First-principles data

Ge$_3$Si$_3$N$_8$ (No. 6), neutral germanium on the silicon site (Ge$_\text{Si}$) (site 1 of 3), 28-atom supercell, elemental reference states | GGA-PBE (remark: doubtful: it includes the strain energy of another functional's geometry) | E$_f$ 2.52 eV